Simulation summary

SiH3SiH2 adsorbed on a (211) rhodium surface already carrying 1.7 acetylacetonate groups per square nanometer (1.78 nm² cell, acac: acetylacetonate) was studied in rev-vdW-DF2, where its shortest Si-Rh distance (adsorbate Si, surface Rh) equals 2.33 Å, its shortest H-Rh distance (adsorbate H, surface Rh) equals 1.69 Å, its d_max(Si-H) within the adsorbate equals 1.75 Å and its internal Si-Si bond length of the adsorbate equals 2.35 Å.